Calculated properties

Calculations on AgZn3InS5 (P2_1) with DD-RSH-CAM with spin-orbit coupling yield a theoretical Eg^dir − Eg (DD-RSH-CAM) of 0.00 eV.

Calculations on SiAsTe3 (R-3) with DD-RSH-CAM with spin-orbit coupling yield a theoretical Eg^dir − Eg (DD-RSH-CAM) of 0.06 eV.